Computed values

rev-vdW-DF2//r²SCAN+rVV10 predicts that the removal of one surface atom as SiF4(g) on Si(111), with one H on each top Si atom, after replacing 5.2 H per nm² by F (1.15 nm² cell) (remark: not checked against measurements; an upper bound) has an energy of removal at the most favourable site found, using surface ligands where any are needed of 4.83 eV. rev-vdW-DF2//r²SCAN+rVV10 gives the removal of one surface atom as AlCl(g) on initially clean Al(110) after adsorption of 8.9 Cl atoms per nm² (simulation cell with a 0.90 nm² cross-section parallel to the surface) (remark: not checked against measurements; a rebuilt layer, which a real surface needn't reach; an upper bound) an energy of removal at the most favourable site found, using surface ligands where any are needed of 1.86 eV. RPBE//r²SCAN+rVV10 predicts that the removal of one surface atom as ZnBr2(g) on hydroxylated (0001) surface of wurtzite ZnO with 5.6 nm⁻² bridging OH, after Br-for-OH exchange of 3.7 nm⁻² (simulation cell with a 1.08 nm² cross-section parallel to the surface) (remark: not checked against measurements; an upper bound; the polar slab has an unscreened field) has an energy of removal at the most favourable site found, using surface ligands where any are needed of 2.37 eV. HSE06//r²SCAN+rVV10 predicts that the removal of one surface atom as SiCl3(g) on (100)-(2×1) Si0.5Ge0.5 with a single H on each dimer atom, having adsorbed 3.3 HCl per nm² (simulation cell with a 1.23 nm² cross-section parallel to the surface) (remark: not checked against measurements; a rebuilt layer, which a real surface needn't reach; an upper bound; one random arrangement of the alloy) has an energy of removal at the most favourable site found, using surface ligands where any are needed of 2.58 eV. rev-vdW-DF2//r²SCAN+rVV10 gives the removal of one surface atom as H2O(g) on reconstructed clean β-Ga2O3(010) surface after adsorption of 15.3 HCl molecules per nm² (simulation cell with a 1.37 nm² cross-section parallel to the surface) (remark: not checked against measurements; a rebuilt layer, which a real surface needn't reach; an upper bound) an energy of removal at the most favourable site found, using surface ligands where any are needed of 0.95 eV. RPBE//r²SCAN+rVV10 gives the removal of one surface atom as TiCl4(g) on initially bare TiN(100), after replacing 2.8 N per nm² by 3 Cl each (0.71 nm² cell) (remark: not checked against measurements; a rebuilt layer, which a real surface needn't reach; an upper bound) an energy of removal at the most favourable site found, using surface ligands where any are needed of 0.77 eV. rev-vdW-DF2//r²SCAN+rVV10 gives the removal of one surface atom as Ag(g) on initially bare Ag(111), after adsorbing 1.2 I per nm² (0.86 nm² cell) (remark: not checked against measurements; an upper bound) an energy of removal at the most favourable site found, using surface ligands where any are needed of 3.08 eV. r²SCAN+rVV10 gives the removal of one surface atom as GaCl3(g) on HCl-treated amorphous InGaZnO4 (bare before treatment, 12.0 HCl/nm² adsorbed) (simulation cell with a 1.16 nm² cross-section parallel to the surface) (remark: not checked against measurements; a rebuilt layer, which a real surface needn't reach; an upper bound; one patch of a glass that a learned potential made) an energy of removal at the most favourable site found, using surface ligands where any are needed of 3.83 eV. RPBE//r²SCAN+rVV10 predicts that the removal of one surface atom as Ni(g) on initially clean Ni(111) after adsorption of 14.4 S atoms per nm² (simulation cell with a 0.62 nm² cross-section parallel to the surface) (remark: not checked against measurements; a rebuilt layer, which a real surface needn't reach; an upper bound; its electronic state is in doubt) has an energy of removal at the most favourable site found, using surface ligands where any are needed of 4.00 eV. r²SCAN+rVV10 predicts that the removal of one surface atom as GeBr2(g) on clean p(2×2)-reconstructed Ge(100) surface with asymmetric (buckled) dimers after uptake of 4.7 Br atoms/nm² (simulation cell with a 1.28 nm² cross-section parallel to the surface) (remark: not checked against measurements; an upper bound) has an energy of removal at the most favourable site found, using surface ligands where any are needed of 3.61 eV. rev-vdW-DF2//r²SCAN+rVV10 gives the removal of one surface atom as CuH(g) on initially clean Cu(110) after adsorption of 1.4 H atoms per nm² (simulation cell with a 0.72 nm² cross-section parallel to the surface) (remark: not checked against measurements; an upper bound) an energy of removal at the most favourable site found, using surface ligands where any are needed of 3.43 eV. r²SCAN+rVV10 predicts that the removal of one surface atom as LaCl3(g) on hydroxylated hexagonal La2O3(0001) (rearranged, surface OH) with 6.7 HCl/nm² adsorbed (simulation cell with a 1.20 nm² cross-section parallel to the surface) (remark: not checked against measurements; a rebuilt layer, which a real surface needn't reach; an upper bound) has an energy of removal at the most favourable site found, using surface ligands where any are needed of 5.32 eV.